crystal  symmetry  theory  remark  energy of mixing ΔE_mix (reference states: Sn2Si3 and C2Si3, both in space group Cm) [meV atom⁻¹]
monoclinic SnCSi3  No. 8  PET-OMAD-S (machine-learned potential)  doubtful: the cell and its end members may not have kept one structure  5.413